First-principles data

We ran r2SCAN on CoRuGa2 (space group P4/mmm) and found that its N_3d(E<sub>F</sub>) of Co in states/(eV·Co atom) is 0.49, its N_4d(E<sub>F</sub>) of Ru in states/(eV·Ru atom) is 0.88, its N_4s(E<sub>F</sub>) of Ga in states/(eV·Ga atom) is 0.009 and its N_4p(E<sub>F</sub>) of Ga in states/(eV·Ga atom) is 0.12.
We ran r2SCAN on Sc<sub>4</sub>W<sub>2</sub>Ga<sub>3</sub>C<sub>3</sub> (space group C2/c) and found that its N_3d(E<sub>F</sub>) of Sc in states/(eV·Sc atom) is 0.43, its N_5d(E<sub>F</sub>) of W in states/(eV·W atom) is 0.65, its N_4s(E<sub>F</sub>) of Ga in states/(eV·Ga atom) is 0.030, its N_4p(E<sub>F</sub>) of Ga in states/(eV·Ga atom) is 0.23 and its N_2p(E<sub>F</sub>) of C in states/(eV·C atom) is 0.12.
We ran r2SCAN on ZrMoGe (space group Pnma) and found that its N_4d(E<sub>F</sub>) of Zr in states/(eV·Zr atom) is 0.50, its N_4d(E<sub>F</sub>) of Mo in states/(eV·Mo atom) is 0.58, its N_4s(E<sub>F</sub>) of Ge in states/(eV·Ge atom) is 0.006 and its N_4p(E<sub>F</sub>) of Ge in states/(eV·Ge atom) is 0.076.
When CuAu<sub>5</sub> (space group Amm2) is calculated with r2SCAN, the N_3d(E<sub>F</sub>) of Cu in states/(eV·Cu atom) is 0.099 and the N_5d(E<sub>F</sub>) of Au in states/(eV·Au atom) is 0.083.
When Ti2ReZn (space group P4/mmm) is calculated with r2SCAN, the N_3d(E<sub>F</sub>) of Ti in states/(eV·Ti atom) is 0.86, the N_5d(E<sub>F</sub>) of Re in states/(eV·Re atom) is 0.19 and the N_3d(E<sub>F</sub>) of Zn in states/(eV·Zn atom) is 0.021.
We ran r2SCAN on ZrTiPdAu (space group P4mm) and found that its N_4d(E<sub>F</sub>) of Zr in states/(eV·Zr atom) is 0.51, its N_3d(E<sub>F</sub>) of Ti in states/(eV·Ti atom) is 0.82, its N_4d(E<sub>F</sub>) of Pd in states/(eV·Pd atom) is 0.11 and its N_5d(E<sub>F</sub>) of Au in states/(eV·Au atom) is 0.056.
When ScPdPt (space group Cmcm) is calculated with r2SCAN, the N_3d(E<sub>F</sub>) of Sc in states/(eV·Sc atom) is 0.43, the N_4d(E<sub>F</sub>) of Pd in states/(eV·Pd atom) is 0.20 and the N_5d(E<sub>F</sub>) of Pt in states/(eV·Pt atom) is 0.12.
When SrAgSb<sub>2</sub> (space group P4/nmm) is calculated with r2SCAN+rVV10, the N_4d(E<sub>F</sub>) of Sr in states/(eV·Sr atom) is 0.38, the N_4d(E<sub>F</sub>) of Ag in states/(eV·Ag atom) is 0.16, the N_5s(E<sub>F</sub>) of Sb in states/(eV·Sb atom) is 0.025 and the N_5p(E<sub>F</sub>) of Sb in states/(eV·Sb atom) is 0.79.
We ran r2SCAN on FrHgF<sub>5</sub> (space group Imma) and found that its N_5d(E<sub>F</sub>) of Hg in states/(eV·Hg atom) is 0.82 and its N_2p(E<sub>F</sub>) of F in states/(eV·F atom) is 0.40.
When Ti2MnFe3 (space group P63/mmc) is calculated with r2SCAN, the N_3d(E<sub>F</sub>) of Ti in states/(eV·Ti atom) is 0.39, the N_3d(E<sub>F</sub>) of Mn in states/(eV·Mn atom) is 0.51 and the N_3d(E<sub>F</sub>) of Fe in states/(eV·Fe atom) is 0.31.
When YPt<sub>4</sub>CuGa<sub>2</sub> (space group R-3m) is calculated with r2SCAN, the N_4d(E<sub>F</sub>) of Y in states/(eV·Y atom) is 0.47, the N_5d(E<sub>F</sub>) of Pt in states/(eV·Pt atom) is 0.21, the N_3d(E<sub>F</sub>) of Cu in states/(eV·Cu atom) is 0.15, the N_4s(E<sub>F</sub>) of Ga in states/(eV·Ga atom) is 0.044 and the N_4p(E<sub>F</sub>) of Ga in states/(eV·Ga atom) is 0.32.
We ran r2SCAN on VCuSi (space group Pnma) and found that its N_3d(E<sub>F</sub>) of V in states/(eV·V atom) is 0.66, its N_3d(E<sub>F</sub>) of Cu in states/(eV·Cu atom) is 0.054 and its N_3p(E<sub>F</sub>) of Si in states/(eV·Si atom) is 0.091.
We ran r2SCAN on NaTl-type NaIn and found that its N_5s(E<sub>F</sub>) of In in states/(eV·In atom) is 0.072 and its N_5p(E<sub>F</sub>) of In in states/(eV·In atom) is 0.15.
We ran r2SCAN on Sc<sub>2</sub>PtGe<sub>2</sub> (space group C2/m) and found that its N_3d(E<sub>F</sub>) of Sc in states/(eV·Sc atom) is 1.09, its N_5d(E<sub>F</sub>) of Pt in states/(eV·Pt atom) is 0.24, its N_4s(E<sub>F</sub>) of Ge in states/(eV·Ge atom) is 0.021 and its N_4p(E<sub>F</sub>) of Ge in states/(eV·Ge atom) is 0.24.
When TaNiRh (space group P6<sub>3</sub>/mmc) is calculated with r2SCAN, the N_5d(E<sub>F</sub>) of Ta in states/(eV·Ta atom) is 0.29, the N_3d(E<sub>F</sub>) of Ni in states/(eV·Ni atom) is 0.13 and the N_4d(E<sub>F</sub>) of Rh in states/(eV·Rh atom) is 0.30.
We ran r2SCAN on La<sub>3</sub>RhIn<sub>3</sub>Pb<sub>2</sub> (space group P-62m) and found that its N_6p(E<sub>F</sub>) of Pb in states/(eV·Pb atom) is 0.13.